Computed values

r²SCAN+D3(BJ) gives a two-dimensional structure of CoC4N2H8O4 (space group C2/m) (1 layer thick) a conduction band minimum below the vacuum level of 3.4 eV. DFT-r2SCAN predicts that a Nb3Ni5Sb5(100) slab (space group C2) (t_film = 13.8 Å) has a mean NN distance of 2.461 angstrom, a film thickness (nucleus to nucleus) of 12.97 angstrom and a minimum nearest-neighbour distance of 2.414 angstrom.